DFT results

## Rh₅Ba₂As₄ in Fmmm
r²SCAN results
imaginary part of the interband dielectric function at 0.5 eV: 68
imaginary part of the interband dielectric function at 0.75 eV: 47
imaginary part of the interband dielectric function at 1 eV: 24
imaginary part of the interband dielectric function at 1.25 eV: 12
imaginary part of the interband dielectric function at 1.5 eV: 11
imaginary part of the interband dielectric function at 2 eV: 14

## Al₆Tc in Cmcm
r²SCAN results
imaginary part of the interband dielectric function at 3 eV: 32
imaginary part of the interband dielectric function at 5 eV: 10

## Pd₃NiSe₈ in C2/m
r2SCAN+rVV10 results
imaginary part of the interband dielectric function at 0.5 eV: 54
imaginary part of the interband dielectric function at 0.75 eV: 51
imaginary part of the interband dielectric function at 1 eV: 44
imaginary part of the interband dielectric function at 1.25 eV: 38
imaginary part of the interband dielectric function at 1.5 eV: 33
imaginary part of the interband dielectric function at 2 eV: 28

## NiThAs in I4₁md
r²SCAN results
imaginary part of the interband dielectric function at 0.5 eV: 24
imaginary part of the interband dielectric function at 0.75 eV: 26
imaginary part of the interband dielectric function at 1 eV: 21
imaginary part of the interband dielectric function at 1.25 eV: 24
imaginary part of the interband dielectric function at 1.5 eV: 17
imaginary part of the interband dielectric function at 2 eV: 18

## InPt₃Ca₂ in R3̄m
r²SCAN results
imaginary part of the interband dielectric function at 0.5 eV: 92
imaginary part of the interband dielectric function at 0.75 eV: 72
imaginary part of the interband dielectric function at 1 eV: 37
imaginary part of the interband dielectric function at 1.25 eV: 31
imaginary part of the interband dielectric function at 1.5 eV: 24
imaginary part of the interband dielectric function at 2 eV: 15

## Ga₉Ni₂Sr₃ in Immm
r²SCAN results
imaginary part of the interband dielectric function at 0.5 eV: 72
imaginary part of the interband dielectric function at 0.75 eV: 40
imaginary part of the interband dielectric function at 1 eV: 37
imaginary part of the interband dielectric function at 1.25 eV: 29
imaginary part of the interband dielectric function at 1.5 eV: 24
imaginary part of the interband dielectric function at 2 eV: 21

## Zn₆Au₆Ca in P6/mmm
r²SCAN results
imaginary part of the interband dielectric function at 0.5 eV: 139
imaginary part of the interband dielectric function at 0.75 eV: 72
imaginary part of the interband dielectric function at 1 eV: 58
imaginary part of the interband dielectric function at 1.25 eV: 51
imaginary part of the interband dielectric function at 1.5 eV: 31
imaginary part of the interband dielectric function at 2 eV: 16

## ScS (scandium monosulfide) in P6₃/mmc
r²SCAN results
imaginary part of the interband dielectric function at 0.5 eV: 65
imaginary part of the interband dielectric function at 0.75 eV: 60
imaginary part of the interband dielectric function at 1 eV: 30
imaginary part of the interband dielectric function at 1.25 eV: 23
imaginary part of the interband dielectric function at 1.5 eV: 20
imaginary part of the interband dielectric function at 2 eV: 7.5

## B2 lead selenide
r2SCAN+rVV10 results
imaginary part of the interband dielectric function at 0.5 eV: 5.0
imaginary part of the interband dielectric function at 0.75 eV: 1.4
imaginary part of the interband dielectric function at 1 eV: 3.5
imaginary part of the interband dielectric function at 1.25 eV: 4.9
imaginary part of the interband dielectric function at 1.5 eV: 6.1
imaginary part of the interband dielectric function at 2 eV: 10

## Y₅As₄Se in Immm
r²SCAN results
imaginary part of the interband dielectric function at 0.5 eV: 5.1
imaginary part of the interband dielectric function at 0.75 eV: 1.1
imaginary part of the interband dielectric function at 1 eV: 0.51
imaginary part of the interband dielectric function at 1.25 eV: 0.36
imaginary part of the interband dielectric function at 1.5 eV: 0.83
imaginary part of the interband dielectric function at 2 eV: 5.8

## RhPd2Sb4 in C2/m
r²SCAN results
imaginary part of the interband dielectric function at 0.5 eV: 52
imaginary part of the interband dielectric function at 0.75 eV: 53
imaginary part of the interband dielectric function at 1 eV: 42
imaginary part of the interband dielectric function at 1.25 eV: 34
imaginary part of the interband dielectric function at 1.5 eV: 29
imaginary part of the interband dielectric function at 2 eV: 21

## MnMoGe in I4/mmm
r²SCAN results
imaginary part of the interband dielectric function at 3 eV: 15
imaginary part of the interband dielectric function at 5 eV: 13

## Y₈GeAs₃Te₄ in R3̄m
r2SCAN+rVV10 results
imaginary part of the interband dielectric function at 3 eV: 8.1
imaginary part of the interband dielectric function at 5 eV: 10

## AgNi₂Sc₃ in P4/mmm
r²SCAN results
imaginary part of the interband dielectric function at 3 eV: 10
imaginary part of the interband dielectric function at 5 eV: 8.0

## Sc₂NiN₂ in I4/mmm
r²SCAN results
imaginary part of the interband dielectric function at 0.5 eV: 38
imaginary part of the interband dielectric function at 0.75 eV: 43
imaginary part of the interband dielectric function at 1 eV: 25
imaginary part of the interband dielectric function at 1.25 eV: 11
imaginary part of the interband dielectric function at 1.5 eV: 8.1
imaginary part of the interband dielectric function at 2 eV: 6.0

## SnBaLiNa in F4̄3m
r²SCAN results
imaginary part of the interband dielectric function at 3 eV: 13
imaginary part of the interband dielectric function at 5 eV: 3.9

## Ca2Zn4In3Al in P-4m2
r²SCAN results
imaginary part of the interband dielectric function at 3 eV: 18
imaginary part of the interband dielectric function at 5 eV: 4.3

## GaHf₄AsN₂ in P6̄m2
r²SCAN results
imaginary part of the interband dielectric function at 3 eV: 14
imaginary part of the interband dielectric function at 5 eV: 6.3

## As8Te9 in R-3m
r2SCAN+rVV10 results
imaginary part of the interband dielectric function at 0.5 eV: 31
imaginary part of the interband dielectric function at 0.75 eV: 46
imaginary part of the interband dielectric function at 1 eV: 65
imaginary part of the interband dielectric function at 1.25 eV: 74
imaginary part of the interband dielectric function at 1.5 eV: 85
imaginary part of the interband dielectric function at 2 eV: 61

## HfAu3Al in Pm-3m
r²SCAN results
imaginary part of the interband dielectric function at 0.5 eV: 92
imaginary part of the interband dielectric function at 0.75 eV: 50
imaginary part of the interband dielectric function at 1 eV: 47
imaginary part of the interband dielectric function at 1.25 eV: 34
imaginary part of the interband dielectric function at 1.5 eV: 18
imaginary part of the interband dielectric function at 2 eV: 9.9

## CuIrRhGe in F4̄3m
r²SCAN results
imaginary part of the interband dielectric function at 3 eV: 10
imaginary part of the interband dielectric function at 5 eV: 6.8

## Y2Ni3PtAs4 in P-4m2
r²SCAN results
imaginary part of the interband dielectric function at 3 eV: 11
imaginary part of the interband dielectric function at 5 eV: 9.0

## InZnCuSc in F4̄3m
r²SCAN results
imaginary part of the interband dielectric function at 0.5 eV: 4.9
imaginary part of the interband dielectric function at 0.75 eV: 7.1
imaginary part of the interband dielectric function at 1 eV: 8.9
imaginary part of the interband dielectric function at 1.25 eV: 11
imaginary part of the interband dielectric function at 1.5 eV: 15
imaginary part of the interband dielectric function at 2 eV: 31

## Pd₄BaAs₂ in Cmmm
r²SCAN results
imaginary part of the interband dielectric function at 3 eV: 9.2
imaginary part of the interband dielectric function at 5 eV: 5.4